Computed values

At the PBEsol+DMFT level, cubic Laves phase Ni<sub>2</sub>Hf shows a largest lasting moment of a d shell in the paramagnet of 0.043 μB, a largest instantaneous moment of a d shell of 1.049 μB and a mass enhancement of the quasiparticles of 1.198. According to PBEsol+DMFT, PdCo<sub>7</sub> in P-6m2 has a largest lasting moment of a d shell in the paramagnet of 0.892 μB, a largest instantaneous moment of a d shell of 1.654 μB and a mass enhancement of the quasiparticles of 2.351. According to PBEsol+DMFT, NiSiP<sub>2</sub> in P-4m2 has a largest lasting moment of a d shell in the paramagnet of 0.085 μB, a largest instantaneous moment of a d shell of 1.019 μB and a mass enhancement of the quasiparticles of 1.235. At the PBEsol+DMFT level, FeRh5Ni2 in I4/mmm shows a largest lasting moment of a d shell in the paramagnet of 2.455 μB and a largest instantaneous moment of a d shell of 2.772 μB. At the PBEsol+DMFT level, SrNiTeO6 in P312 shows a largest lasting moment of a d shell in the paramagnet of 0.013 μB and a largest instantaneous moment of a d shell of 1.176 μB. According to PBEsol+DMFT, Co<sub>2</sub>AsO<sub>6</sub> in P-31m has a largest lasting moment of a d shell in the paramagnet of 0.417 μB, a largest instantaneous moment of a d shell of 1.317 μB and a mass enhancement of the quasiparticles of 1.603. At the PBEsol+DMFT level, PtCo<sub>4</sub>Mn<sub>3</sub> in P-4m2 (+4.5% shear strain between [100] and [001]) shows a largest lasting moment of a d shell in the paramagnet of 2.834 μB and a largest instantaneous moment of a d shell of 3.204 μB. At the PBEsol+DMFT level, Mn<sub>3</sub>Ge in Pm-3m (+3% shear strain between [001] and [110]) shows a largest lasting moment of a d shell in the paramagnet of 1.933 μB and a largest instantaneous moment of a d shell of 2.613 μB. At the PBEsol+DMFT level, ZrCrIr6 in P4/mmm shows a largest lasting moment of a d shell in the paramagnet of 0.860 μB, a largest instantaneous moment of a d shell of 2.253 μB and a mass enhancement of the quasiparticles of 1.314. According to PBEsol+DMFT, IrMnMoGe in F-43m has a largest lasting moment of a d shell in the paramagnet of 2.737 μB and a largest instantaneous moment of a d shell of 3.063 μB. At the PBEsol+DMFT level, SnPtCo<sub>2</sub>Ge in Amm2 (at 6 GPa) shows a largest lasting moment of a d shell in the paramagnet of 0.740 μB, a largest instantaneous moment of a d shell of 1.535 μB and a mass enhancement of the quasiparticles of 2.353. At the PBEsol+DMFT level, TiVO4 in Pmc21 (on the lattice of NbVO4) shows a largest lasting moment of a d shell in the paramagnet of 0.962 μB and a largest instantaneous moment of a d shell of 1.565 μB. According to PBEsol+DMFT, Pt<sub>5</sub>CrP in P4/mmm has a largest lasting moment of a d shell in the paramagnet of 3.647 μB and a largest instantaneous moment of a d shell of 3.858 μB. According to PBEsol+DMFT, TmMn2Ge2 in I4/mmm (-1.5% biaxial strain in the (110) plane) has a largest lasting moment of a d shell in the paramagnet of 2.083 μB and a largest instantaneous moment of a d shell of 2.703 μB. At the PBEsol+DMFT level, Pd<sub>2</sub>Ta<sub>2</sub>GeSi in Pmc2<sub>1</sub> shows a largest lasting moment of a d shell in the paramagnet of 0.019 μB, a largest instantaneous moment of a d shell of 0.793 μB and a mass enhancement of the quasiparticles of 1.010. At the PBEsol+DMFT level, Ni<sub>3</sub>PdZr<sub>2</sub>HfSb<sub>4</sub> in Pm (-1.6% biaxial strain in the (001) plane) shows a largest lasting moment of a d shell in the paramagnet of 0.057 μB, a largest instantaneous moment of a d shell of 0.979 μB and a mass enhancement of the quasiparticles of 1.117. At the PBEsol+DMFT level, Ti<sub>3</sub>Zr<sub>3</sub>CN<sub>2</sub> in P31m shows a largest lasting moment of a d shell in the paramagnet of 0.153 μB, a largest instantaneous moment of a d shell of 1.543 μB and a mass enhancement of the quasiparticles of 1.102. At the PBEsol+DMFT level, AlGaTi<sub>4</sub>N<sub>2</sub> in P-6m2 shows a largest lasting moment of a d shell in the paramagnet of 0.077 μB, a largest instantaneous moment of a d shell of 1.554 μB and a mass enhancement of the quasiparticles of 1.165. At the PBEsol+DMFT level, CrPt4Ni3 in I4/mmm (-2.4% uniaxial strain along [001]) shows a largest lasting moment of a d shell in the paramagnet of 2.610 μB and a largest instantaneous moment of a d shell of 3.090 μB. According to PBEsol+DMFT, Ni<sub>2</sub>MnHf<sub>2</sub> in Immm has a largest lasting moment of a d shell in the paramagnet of 3.003 μB and a largest instantaneous moment of a d shell of 3.279 μB. At the PBEsol+DMFT level, K2H4FeS2O10 in P-1 shows a largest lasting moment of a d shell in the paramagnet of 3.871 μB and a largest instantaneous moment of a d shell of 3.887 μB. At the PBEsol+DMFT level, RhFe<sub>2</sub>Cr in I4/mmm shows a largest lasting moment of a d shell in the paramagnet of 0.910 μB, a largest instantaneous moment of a d shell of 2.239 μB and a mass enhancement of the quasiparticles of 2.004. At the PBEsol+DMFT level, Ni<sub>5</sub>Li in P-62m shows a largest lasting moment of a d shell in the paramagnet of 0.340 μB, a largest instantaneous moment of a d shell of 1.022 μB and a mass enhancement of the quasiparticles of 2.312. At the PBEsol+DMFT level, InMo<sub>3</sub>O<sub>9</sub> in P6mm (+3.6% uniaxial strain along [0001], other dimensions held) shows a largest lasting moment of a d shell in the paramagnet of 0.292 μB, a largest instantaneous moment of a d shell of 1.576 μB and a mass enhancement of the quasiparticles of 1.388.